Simulation summary

DFT (PBEsol) predicts that the Zr3GaC (021) surface in Cmcm has a surface energy of 2.12 J/m2.
r2SCAN+U predicts that La16CdNi7Ir8O48 in P-1 (remark: the magnetic order is undecided) has a largest atomic moment of 1.68 μB, a magnetisation of 0.00 T and a lead of parallel spins over the best other order of -7 meV per magnetic atom.
HSE06 hybrid DFT gives ordered Cd0.75Zn0.25S in P-43m a theoretical band gap of 2.33 eV.
G0W0 from r2SCAN gives Sc6IrO12 in R-3 (start: r²SCAN) a band gap by G0W0 from r2SCAN of 1.88 eV, a least direct gap within one spin by G0W0 from r2SCAN of 1.90 eV, a splitting of the conduction edge between the spins by G0W0 from r2SCAN of 0.00 eV and a splitting of the valence edge between the spins by G0W0 from r2SCAN of 0.00 eV.
r2SCAN+rVV10 predicts that ordered Mg0.75Cd0.25S in Cmmm has a theoretical band gap of 2.18 eV.
DFT (PBEsol) predicts that the (100) surface of Ni7Si in Fm-3m has a surface energy of 2.60 J/m2.
r2SCAN meta-GGA gives a neutral vacancy on the Sn sublattice (V_Sn) in LiSnTe2 in R-3m a change of the net moment by a vacancy of 0.00 μB.
HSE06 hybrid DFT predicts that walstromite (BaCa2Si3O9) has a magnetic moment of 0.00 μB/atom.